Within rev-vdW-DF2, Ni3GeO4 [Cm] (-2% uniaxial strain along [001]) is found to have a density of states within about 0.2 eV of the Fermi level of 0.449 states/eV per atom, a spin polarisation near the Fermi level of -27.58 %, a largest spin moment on one atom of 1.423 μB, an energy relative to the unstrained cell of 1.813 meV/atom and a uniaxial stress, positive in tension of -2.805 GPa. PdIr [R-3m] was studied in r²SCAN, where its volume equals 14.6 Å³/atom. G-phase Ti6Ni16Ge7 ((110) plane strained biaxially by +2.4%) was studied in GGA-PBEsol, where its density equals 7.866 g/cm³, its mean distance to the nearest neighbour equals 2.383 Å, its shortest distance from Ti to its first shell of neighbours equals 2.610 Å, its longest distance from Ti to its first shell of neighbours equals 3.436 Å and its strain normal to the (110) plane equals -2.026 %. GaAl3O6 [R3] (-0.75% biaxial strain in the (0001) plane) was studied in DFT-LDA, where its strain normal to the (0001) plane equals 0.440 %. Within HSE, SnSi3 [Pmn21] is found to have a theoretical smallest direct gap of 0.823 eV. InLi3O2 [Cmme] was studied in revPBE+D3(BJ), where its volume equals 13.9 Å³/atom. TiTaNbO6 [C2/m] was studied in SevenNet-0 (machine-learned potential), where its shear modulus (Hill average) equals 70.22 GPa, its Young's modulus (Hill average) equals 188.4 GPa, its Poisson's ratio (Hill average) equals 0.341, its longitudinal speed of sound in a polycrystal equals 6.685 km/s, its transverse speed of sound in a polycrystal equals 3.280 km/s and its elastic Debye temperature equals 481.6 K. Within PBEsol+D3(BJ), CdZnS2 [P-4m2] is found to have a formation energy of -0.75 eV/atom.